DFT results

Formula; Space group; Method; Remark; Formation energy [eV per atom]; experiment
ordered Zr0.5Ti0.5O2; P-421m; DFT-HSE06; doubtful: it includes the strain energy of another functional's geometry; -3.40; Zr0.5Ti0.5O2 (Pbcn): formation enthalpy -3.4964 eV/atom (298 K)
SrMgHfZrSb4; P-1; PET-OMat-S (machine-learned potential); -; -0.53; -
niobium silicide (Nb2Si); I4/mcm; DFT-HSE06; doubtful: it includes the strain energy of another functional's geometry; -0.70; -
Cu4Cd2TiSnSe4Te4; Amm2; DFT-r2SCAN; -; -0.44; -
Zr4Ti7MnV4 intermetallic; I4mm; MACE-MPA-0 (machine-learned potential); -; 0.05; -
CaGeSeO6; P312; DFT-PBEsol; -; -1.69; -
Ca3Sn intermetallic; P63/m; vdW-DF3-opt1; doubtful: it includes the strain energy of another functional's geometry; -0.53; -
barium gadolinium oxide (BaGdO3); R-3c; DFT-PBEsol; -; -2.82; -
Ca2MgPAs; Cmc21; PET-MAD-S 1.6+D3(BJ) (machine-learned potential); -; -1.29; -
Ba2MgAu intermetallic; R3m; SCAN+rVV10; doubtful: it includes the strain energy of another functional's geometry; -0.50; -
AcBr2I; Cmcm; DFT-r2SCAN; -; -2.35; -
rubidium lead tin selenide (Rb2PbSn2Se4); C2/m; DFT-PBEsol; -; -0.71; -
Sc3Se2S; Immm; r2SCAN+SOC; -; -1.93; -
ScHfAg4 intermetallic; P4/mmm; DFT (LDA); doubtful: it includes the strain energy of another functional's geometry; -0.21; -
MgGaAlSe2STe; P1; PET-OMat-S (machine-learned potential); -; -0.83; -
tantalum aluminum silicide (Ta4AlSi); I422; SOGGA; doubtful: it includes the strain energy of another functional's geometry; -0.41; -
NbIrIn intermetallic; P-62m; DFT-r2SCAN; -; -0.36; -
manganese chromium aluminum selenide (Mn2Cr3AlSe8); R-3m; DFT-PBEsol; -; -0.50; -
Cu2CdGeSSe3; Cm; DFT-r2SCAN; -; -0.45; -
titanium tin platinum sulfide (TiSnPtS6); Cm; rVV10; -; -0.77; -
Hf2TaTe6; C2/m; SCAN+rVV10; doubtful: it includes the strain energy of another functional's geometry; -0.63; -
PtAg3 intermetallic; Pm-3m; DFT-HSE06; doubtful: it includes the strain energy of another functional's geometry; -0.02; -
Hf4O2N3; Cm; mBEEF; doubtful: it includes the strain energy of another functional's geometry; -2.30; -
barium tungsten oxide (Ba2WO5); Pnma; DFT-r2SCAN; -; -2.95; -